Q: What does PET-OMat-S (machine-learned potential) give for Hf2PdAu (space group Fm-3m)?
A: The bulk modulus B0 is 146 GPa.

Task: estimate the vdW-DF3-opt2 result for KHg2InSe4 (space group I222).
Answer: electron band mass 0.25 m_e

Q: What does SOGGA give for FePt2In (space group P4/mmm) (remark: not the ground state)?
A: The net magnetic moment μ is 0.83 μ_B/atom.

Task: estimate the DD-RSH-CAM result for ordered Sn0.25Ge0.75O2 (space group Immm).
Answer: calculated E_gap 4.85 eV